First-principles data

Compound	Case	Method	Remark	Bader charge of Ir (ground state) [e]	Bader charge of Ir (with the core hole, counting its charge) [e]
Ir(111), with a quarter layer of O in fcc hollows (2×2)	surface Ir atom (bonded to 9 Ir, and to C of the adsorbate; 1.2 Å below the adsorbate-free surface's top heavy atom) beside intact adsorbed aniline, coverage 0.98 per nm²	r2SCAN on r2SCAN+rVV10 geometries	a bond of the surface opens	0.05	-0.12